According to DFT (r2SCAN), Al₆NP₃As₂ [Pm, #6] has a CBM effective mass of 0.22 m_e. At the DFT (r2SCAN) level, In₇Te₁₀ [R32, #155] (at 6 GPa) shows a CBM effective mass of 0.35 m_e. According to hybrid DFT (HSE06), SrMnTeO₆ [P312, #149] (remark: doubtful) has a CBM effective mass of 2.11 m_e. According to HSEsol, C4H4TlI3N2 [P-1] (at 4 GPa) (remark: doubtful) has a CBM effective mass of 0.75 m_e. According to rVV10, C₂H₂N₂S [Pnma, #62] has a CBM effective mass of 1.84 m_e. At the mBJ level, Li₂HgSiS₃Se [Cc, #9] shows a CBM effective mass of 0.26 m_e. According to rVV10, AlGaTe₂ [Cm, #8] (remark: doubtful) has a CBM effective mass of 0.25 m_e. According to r2SCAN-L, AgScSiSe₄ [I4̄, #82] has a CBM effective mass of 0.85 m_e. According to DFT-LDA, ScHI₂ [R3m, #160] (+3% shear strain between [1-100] and [0001]) (remark: doubtful) has a CBM effective mass of 0.85 m_e. According to WC, SnBe3S3Se [Pmm2] (remark: doubtful: the gap is so narrow that the bands may be inverted) has a CBM effective mass of 0.62 m_e. According to DFT (r2SCAN), AgHgSI [Pmma] (+2.4% biaxial strain in the (001) plane, other dimensions held) has a CBM effective mass of 0.27 m_e. At the GLLB-SC level, β-Ga2Se3 [Cc] (+1.8% shear strain between [100] and [010]) shows a CBM effective mass of 0.18 m_e. According to DFT (PBEsol), SrNiO3 [P63mc] (-0.75% biaxial strain in the (11-20) plane) (remark: doubtful) has a CBM effective mass of 1.42 m_e. At the hybrid DFT (HSE06) level, Al3Ga3S6TeSe2 [Cm] (+3% biaxial strain in the (001) plane) shows a CBM effective mass of 0.28 m_e. According to N12, La₂C₂P₄ClF [Pm, #6] (remark: doubtful: the gap is so narrow that the bands may be inverted) has a CBM effective mass of 0.68 m_e. At the HSE06+D3 level, HfTeHI [R3m] shows a CBM effective mass of 0.48 m_e. According to DFT (r2SCAN), SrTa₄O₁₁ [P6₃22, #182] (+2% uniaxial strain along [1-100], other dimensions held) has a CBM effective mass of 1.94 m_e. According to sX-LDA, LiCa2AlSe4 [I-4] has a CBM effective mass of 0.30 m_e. At the rVV10 level, C₅FeSe₅ [C2/c, #15] (+2% biaxial strain in the (100) plane, other dimensions held) shows a CBM effective mass of 2.99 m_e. According to LAK, zinc-blende AlN (at 6 GPa) has a CBM effective mass of 0.38 m_e. According to DFT-LDA, YHI₂ [P6₃/mmc, #194] has a CBM effective mass of 0.69 m_e. At the rVV10 level, C₁₀H₈N₆ [P2₁/c, #14] (+2.25% shear strain between [100] and [010]) shows a CBM effective mass of 3.25 m_e. At the SOGGA level, SrMg5P4 [P-3m1] shows a CBM effective mass of 0.44 m_e. According to TPSS, Sr₂ZnF₆ [I4/mmm, #139] has a CBM effective mass of 0.55 m_e. At the DFT (r2SCAN) level, MgZn5S6 [C222] shows a CBM effective mass of 0.21 m_e. At the DFT (PBEsol) level, LiZnSeH [R3̄m, #166] shows a CBM effective mass of 0.46 m_e. At the DFT (r2SCAN) level, CS₁₄ [R3̄m, #166] (+1.5% biaxial strain in the (0001) plane) shows a CBM effective mass of 0.71 m_e. At the TM level, KIrS₂ [P3̄m1, #164] shows a CBM effective mass of 0.44 m_e. According to non-SCC DFTB+LJ (tight binding), BNH2 [P43212] (at 1 GPa) (remark: doubtful) has a CBM effective mass of 8.68 m_e. In experiments on HgSe (zinc blende, F-43m), the electron mass is 0.03 m_e. According to r2SCAN+D3(BJ), cinnabar-type HgSe (remark: doubtful) has a CBM effective mass of 0.60 m_e. According to DFT (r2SCAN), Sr₂AlNbO₆ [Fm3̄m, #225] (+2.25% biaxial strain in the (111) plane) (remark: doubtful: the result may have an error that comes from the set-up or the analysis) has a CBM effective mass of 0.98 m_e. According to DFT (PBEsol), rock-salt MgS has a CBM effective mass of 0.34 m_e.